Calculated properties

When CrPd$_{8}$ in I4/mmm (magnetic moments reversed on every other (110) plane) is calculated with r2SCAN meta-GGA (remark: doubtful: it includes the strain energy of another functional's geometry), the energy relative to the ferromagnetic start is 5.74 meV per Cr atom.
We ran SevenNet-0 (machine-learned potential) on Bi2CF2 in P-3m1 and found that its formation energy is -0.59 eV per atom.